Within transition-state theory on optB88-vdW//r²SCAN+rVV10, the reaction O-H* + HfCpCl3 → O-HfCl3* + CpH (HfCpCl3 = trichloro(cyclopentadienyl)hafnium) at a full inhibitor layer of (dimethylamino)trimethylsilane (bound by SiMe3(NMe2) + H* → SiC3H9* + C2H7N; 2.8 per nm²) on amorphous SiO$_{2}$ with 4.1×10¹⁴ OH/cm² (1.45 nm² cell, gas at 10 Pa) (remark: not checked against measurements; a higher saddle may lie on the way; one patch of a glass that a learned potential made; the slab has a lower form; with estimated vibrations) is found to have a log10 of the net rate per site in s⁻¹, ignoring competing reactions (150 °C) of -27.5, a log10 of the net rate per site in s⁻¹, ignoring competing reactions (250 °C) of -22.7 and a log10 of the net rate per site in s⁻¹, ignoring competing reactions (350 °C) of -19.4. Within transition-state theory on rev-vdW-DF2//r²SCAN+rVV10, the reaction N-H* + MoCl5 → N-MoCl4* + HCl at a full inhibitor layer of benzoic acid (bound by PhCOOH + NH2* → C7H5O2* + NH3; 4.3 per nm²), less one molecule per cell, on amorphous Si$_{3}$N$_{4}$ with 4.3×10¹⁴ cm⁻² NH$_{2}$ and 4.3×10¹⁴ cm⁻² NH (1.16 nm² cell, gas at 10 Pa) (remark: not checked against measurements; its edge-sharing tetrahedra may be unusually reactive; one patch of a glass that a learned potential made; the slab has a lower form; with estimated vibrations) is found to have a log10 of the net rate per site in s⁻¹, ignoring competing reactions (250 °C) of -16.8, a log10 of the net rate per site in s⁻¹, ignoring competing reactions (400 °C) of -13.5 and a log10 of the net rate per site in s⁻¹, ignoring competing reactions (550 °C) of -11.4.